Simulation summary

Within r2SCAN, Ba$_6$RhAgAu$_2$ [R3] is found to have a plasma frequency of 1.69 eV, a rms Fermi velocity of 3.02 ×10⁵ m/s, a resistivity times mean free path of 55.4 ×10⁻¹⁶ Ω m², a lowest plasma frequency of 1.50 eV, a highest plasma frequency of 2.02 eV and a resistivity times mean free path along best axis of 41.4 ×10⁻¹⁶ Ω m². Within r2SCAN, Sc3CoAg [Fmmm] is found to have an energy of formation of -0.2 eV per atom. Within r2SCAN, Pd3Ge [Immm] is found to have a reflectance (450 nm) of 44 %, a reflectance (550 nm) of 55 %, a reflectance (633 nm) of 63 % and a reflectance (650 nm) of 64 %. The 151Eu nuclear gamma resonance (NGR) spectrum of EuLu$_2$Po$_4$ [P2/m] was studied in r2SCAN+rVV10, where its isomer shift against EuF3 (Eu) equals -12.1 mm/s, its quadrupole coupling (Eu) equals -5.27 mm/s, its field gradient Vzz (Eu) equals -4.20 ×10²¹ V/m² and its field gradient's asymmetry (Eu) equals 0.35. KNdGeS$_4$ [P2$_1$] was studied in r2SCAN+rVV10, where its elastic constant (C44) equals 9.8 GPa, its elastic constant (C55) equals 15.6 GPa, its elastic constant (C66) equals 15.9 GPa, its elastic constant (C15) equals -9.9 GPa, its elastic constant (C25) equals 0.5 GPa and its elastic constant (C35) equals 0.4 GPa. LaYNi$_2$ [Amm2] was studied in r2SCAN, where its elastic constant (C11) equals 93.9 GPa, its elastic constant (C12) equals 55.5 GPa, its elastic constant (C13) equals 67.2 GPa, its elastic constant (C22) equals 87.4 GPa, its elastic constant (C23) equals 51.7 GPa and its elastic constant (C33) equals 78.9 GPa. Within r2SCAN, the 193Ir nuclear gamma resonance (NGR) spectrum of La$_8$RhIr$_3$Au$_4$ [R-3m] is found to have an isomer shift against Ir metal (Ir) of 3.67 mm/s. Within r2SCAN, Sc$_4$GeSe$_3$ [Cmmm] is found to have a shear modulus of 54.8 GPa, a Young's modulus of 135 GPa, a Poisson ratio of 0.23, a density of 4.92 g/cm³, a hydrostatic bulk modulus of 83.6 GPa and a universal anisotropy index of 0.52. Within r2SCAN+rVV10, K2PdSe2 [Immm] is found to have an electron density of states mass of 2.6 m_e, an effective density of conduction states at 300 K of 1e+20 per cm³, a distance to the next conduction band of 2.81 eV, a hole mass of 1.9 m_e, a hole density of states mass of 3.8 m_e and an effective density of valence states at 300 K of 1.8e+20 per cm³. Within r2SCAN, LaNiRhSi2 [I-4m2] is found to have a quadrupole coupling size (Ni) of 13.7 MHz, a highest NQR line (Ni) of 6.87 MHz, a field gradient Vzz (Rh) of -4.92 ×10²¹ V/m², a field gradient's asymmetry (Rh) of 0.00, a field gradient Vzz (Si) of 2.64 ×10²¹ V/m² and a field gradient's asymmetry (Si) of 0.51. Rb$_2$AuInBr$_6$ [P1] was studied in r2SCAN+rVV10, where its nearest neighbours (Au–Br) equals 2.40 Å, its nearest neighbours (In–Br) equals 2.59 Å and its nearest neighbours (Rb–Br) equals 3.38 Å. Within r2SCAN shifted to the HSE06 gap, KPb$_2$P$_5$O$_{15}$ [Pc] is found to have a refractive index at long wavelengths of 1.71, an electronic permittivity of 2.92, a refractive index at 589 nm of 1.73, a birefringence at long wavelengths of 0.012, a birefringence at 589 nm of 0.013 and a Abbe number of 49. YbMgGe [Pnma] was studied in r2SCAN (remark: metallic, and in good metals electrons carry most of the heat), where its bulk over shear modulus equals 1.34, its longitudinal sound speed equals 4.09 km/s, its transverse sound speed equals 2.50 km/s, its mean sound speed equals 2.76 km/s, its Debye temperature equals 292 K and its minimum lattice thermal conductivity equals 0.64 W/(m K). Within r2SCAN, Zr3Ni8Al [R3m] is found to have a nearest neighbours (Ni–Ni) of 2.39 Å, a nearest neighbours (Ni–Al) of 2.68 Å and a nearest neighbours (Zr–Ni) of 2.72 Å. Within r2SCAN+rVV10, Ag$_2$MgSnSe$_4$ [I-4] is found to have an elastic constant (C11) of 61.8 GPa, an elastic constant (C12) of 47.6 GPa, an elastic constant (C13) of 46.2 GPa, an elastic constant (C33) of 58.2 GPa, an elastic constant (C44) of 15.9 GPa and an elastic constant (C66) of 19.2 GPa. Within r2SCAN, W$_3$MnIr$_4$ [I4/mmm] is found to have a net moment of 0.0 μB per atom.